Simulation summary

Zr2AgAl2 (P4/mbm) | PET-OMat-S (machine-learned potential) | enthalpy of formation -0.4 eV atom⁻¹
beta-Ga2Se3, +3% (010) biaxial strain | PBEsol (remark: without LO-TO splitting) | highest-frequency Γ mode without LO–TO splitting 272 cm-1
MgCdZn2TeSe3 (Cm), +0.75% shear strain between [010] and [001] | r²SCAN (remark: without LO-TO splitting) | highest-frequency Γ mode without LO–TO splitting 295 cm-1
HfGa2 (P6/mmm) | HSE06 | calculated E_g 0.0 eV
LaAgMgCd4 (P4/mmm) | r²SCAN+rVV10 | calculated E_g 0.0 eV
Al2BAs3 (I-4m2), on the lattice of Al2BP3 | PBEsol | min. optical phonon freq. at Γ (imag. as negative) 43.83 cm-1
ordered PbHg2Se1.5S1.5 (P1) | WC | calculated E_g 1.2 eV
Ti4WCo3 (P4/mmm) | vdW-DF3-opt2 | calculated E_g 0.0 eV
PdAu2In (F-43m) | r²SCAN | DOS within ~0.2 eV of E_F 0.310 states/eV per atom | mean Fermi velocity ⟨v_F⟩ 12.19 10⁵ m/s | structural energy difference relative to the P4/mmm form 27.52 meV per atom
Sc2TeSe (R3m) | SCAN | atomic volume 23 Å^3/atom
ordered BeSn0.5Ge0.5PAs (C2) | r²SCAN | enthalpy of formation -0.3 eV atom⁻¹
SrCa2TeO6 (R-3) | HSE06 | calculated minimum direct band gap 5.705 eV | G_H 58.25 GPa | aggregate Young's modulus Y (VRH) 147.9 GPa | C11 204.5 GPa | C12 80.63 GPa | C13 53.99 GPa